Calculated properties

crystal; symmetry; theory; bulk elastic modulus [GPa]
VPt3Zn2; P4/mmm; HSEsol; 228
Y4GaPS2; P2/m; DFT-PBEsol; 85